gaseous bis(pentamethylcyclopentadienyl)strontium (Sr(C5Me5)2), Sr atom (bonded to 10 C), isolated molecule | HSE06 ΔSCF on r2SCAN+rVV10 geometries (remark: its lab check passed, but lacked some of these elements; its calibration, in a metal, may not carry over) | core-level Sr 3d5/2 binding energy (from the vacuum level, calibrated to one measured line) 138.78 eV